DFT results

Crystal & Symmetry & Method & Remark & Electron effective mass m* [m_e] \\
\hline
AgK4RbO2Te & P4/mmm & DFT-r2SCAN & doubtful & 1.18 \\
SnCaNa2STe3 & Cm & vdW-DF & - & 0.44 \\
AuCaO2 & C2/m & WC & - & 0.37 \\
PbBeS2 & Pmc2_1 & DFT-PBEsol & - & 0.53 \\
YAuSe2 & R-3m & DFT-PBEsol & - & 0.30 \\
Pb3CdS4 & C2/m & mBJ & doubtful & 0.33 \\
AuCs2P & Cmcm & DFT-r2SCAN & - & 0.41 \\
PbLi2GeSe4 & I-42m & mBJ & - & 0.34 \\
SnZn2SiN4 & I-4 & DFT-PBEsol & - & 0.19 \\
Ta2CdO6 & C2/m & DFT-r2SCAN & doubtful & 1.51 \\
Mg5SrP4 & P-3m1 & r²SCAN+SOC & - & 0.47 \\
AuLuO2 & P6_3/mmc & PBEsol+U+D3 & - & 0.54 \\
GaCo2LiS4 & I-42m & PBEsol+U & doubtful & 2.03 \\
Sc2GeO5 & Cmc2_1 & DFT-PBEsol & - & 0.65 \\
CdMgSi2P4 & I-4 & DFT-PBEsol & - & 0.41 \\
Na3HCl2 & P-3m1 & GAM & - & 0.43 \\
TaScO4 & C2/m & r²SCAN+D3(BJ) & - & 0.94 \\
CdCaOTe & P6_3mc & AM05 & - & 0.17 \\
AuRb3I2 & I4/mmm & DFT-PBEsol & - & 0.58 \\
Li2BiSbS4 & P2/m & TASK & doubtful & 0.37 \\
Ti2Sr2Ba2Se5S3 & P1 & DFT (LDA) & - & 1.67 \\
HfTiSi2S8 & I-4m2 & DFT-r2SCAN & doubtful & 1.91 \\
LiRbGeF6 & P312 & DFT-r2SCAN & - & 0.66 \\
IrLiAs2O6 & R3 & TM & doubtful: it relaxed to a cell whose proportions differ from the given one's by over 8% & 0.90 \\
Mg2Ca2AsS2Cl & Imm2 & DFT-PBEsol & doubtful & 0.46 \\
Sn2CdPbSe4 & C2/m & vdW-DF3-opt2 & doubtful: the gap is so narrow that the bands may be inverted & 0.16 \\
Tl2PbSe2O8 & R-3m & DFT-r2SCAN & - & 0.65 \\
GeZrSnO6 & Cm & BEEF-vdW & - & 0.39 \\
Cd2PbTe3 & Pmn2_1 & DFT-PBEsol & - & 0.37 \\
Ga3Al4P3As4 & R3m & DFT-r2SCAN & doubtful & 0.36 \\
Cs2SeF2BrCl3 & Fmm2 & DFT-r2SCAN & - & 0.84 \\
TiAgCuFr2Te4 & C222 & DFT-PBEsol & - & 0.83 \\